First-principles data

compound & functional & remark & activation barrier relative to the adsorbed reactant [eV] \\
\hline
the reaction CH2CH2C(O)CHCCCH* → CH2CH2CO* + CHCCCH* on Ir(100) & optB88-vdW//rev-vdW-DF2 & the same calculation in rev-vdW-DF2 missed its lab check; close to its periodic image, so may depend on the cell's size; the barrier may be too low, as DFT didn't follow the whole path & 0.75 \\